Calculated properties

- interstitial H near the interface of HfO2 on Ge(001), 0.2 Å into the amorphous HfO2 from interface 1, the upper (001) face of Ge against HfO2, bonded to 1 O at charge +1, bonded to 1 O at charge -1: hybrid DFT (HSE06) (remark: one site in one model; the H stays a proton, with its electrons on the stack's own atoms; this method missed its lab check) isotropic Ge-73 hyperfine coupling of the atom with the most spin (charge state 0) -140.1 MHz
- interstitial H near the Ge(111)/GeO$_{2}$ interface, 2.9 Å into the Ge from interface 1, bonded to 1 Ge at charge +1, bonded to 1 Ge at charge -1: hybrid DFT (HSE06) (remark: one site in one model; this method missed its lab check) isotropic Ge-73 hyperfine coupling of the atom with the most spin (charge state 0) -95.5 MHz